alpha-Al2O3 (R-3c), C on O's site next to Ca on Al's site, charge -1, spin 1, about C1 symmetry, nucleus: Ca with 5 O at 2.07 to 2.34 Å and 1 C at 2.34 Å, part of the defect, 2.34 Å from the atom with the most spin; hybrid DFT (HSE06) (remark: the isotropic part lacks core polarization); ⁴³Ca Fermi-contact hyperfine constant: -16.2 MHz; anisotropic ⁴³Ca hyperfine constant b (A∥ = a + 2b): -3.09 MHz